HSE06 gives the (100) face of ScAlGe (space group Cmcm) (3.9 Å film) (remark: doubtful) a work function of 3.8 eV.
r2SCAN+rVV10 predicts that the (311) surface of L12 Fe3Pt (space group Pm-3m) (4.4 Å film) has a work function of 4.6 eV.
r2SCAN+D3(BJ)+SOC gives the (001) face of CaAs2 (space group Pnma) (15.5 Å film) a work function of 3.5 eV.
HSE03 gives the (110) face of Ta2CN (space group Cmc2_1) (8.2 Å film) a work function of 2.9 eV.
r2SCAN+SOC predicts that the (11-20) face of NbTi2SiC4 (space group P3m1) (8.1 Å film) has a work function of 3.5 eV.
PBEsol gives the (010) surface of Sr2Pt2In (space group C2/c) (11.9 Å film) a work function of 3.1 eV.
BEEF-vdW gives the (100) face of Cu2Zn3 (space group Fdd2) (8.7 Å film) a work function of 4.7 eV.
vdW-DF-C09 predicts that a (11-20) slab of LiZrSe2 (about 11 Å thick, with Te for the outermost Se) has a work function of 4.5 eV.